r²SCAN on HSE06 geometries gives interstitial Mn in zinc-blende SiGe [F-43m] (an ordered alloy, charge +1, spin 2, about C3v symmetry) a spin population summed over all Ge atoms of 0.16 electrons, a spin population summed over all Mn atoms of 3.62 electrons and a spin population summed over all Si atoms of 0.22 electrons.
PBEsol on HSE06 geometries predicts that a germanium dopant on a phosphorus site (GeP) in cubic InP [F-43m] (charge state 0, total spin 1/2, approximate point group C1) (remark: sensitive to the k-mesh) has a spin population summed over all Ge atoms of 0.20 electrons, a spin population summed over all In atoms of 0.16 electrons and a spin population summed over all P atoms of 0.65 electrons.
r²SCAN on HSE06 geometries predicts that the sulfur–silicon complex (SGe–SiGe) in diamond-cubic Ge [Fd-3m] (experimental lattice parameters, q = +1, S = 1/2, approximately Cs symmetry) has a spin population summed over all Ge atoms of 0.88 electrons, a spin population summed over all S atoms of 0.11 electrons and a spin population summed over all Si atoms of 0.01 electrons.
HSE06 predicts that a hafnium dopant on a germanium site (HfGe) in α-quartz GeO<sub>2</sub> (charge state +1, total spin 1/2, approximate point group C1) has a spin population summed over all Ge atoms of -0.01 electrons, a spin population summed over all Hf atoms of -0.02 electrons and a spin population summed over all O atoms of 1.03 electrons.